[r2SCAN meta-GGA] MgO (magnesium oxide), nearest-neighbor Ga(Mg)–N(O) pair, charge 0, atom: N with 1 Ga at 1.92 Å and 5 Mg at 2.09 to 2.13 Å, part of the defect: QTAIM atomic charge of N in the ground state = -2.11 e
[r2SCAN on r2SCAN+rVV10 geometries] bare cubic TaN(100), distorted, surface N atom (bonded to 2 Ta, and to C of the adsorbate; 0.7 Å above the adsorbate-free surface's top heavy atom) beside intact adsorbed CO2, coverage 0.65 per nm² (remark: the thin slab distorts; the surface is metastable, as it has a lower form; a bond of the surface opens): atoms-in-molecules (AIM) charge on N in the ground state = -1.33 e, Bader charge on core-ionised N, counting the hole's positive charge = -1.23 e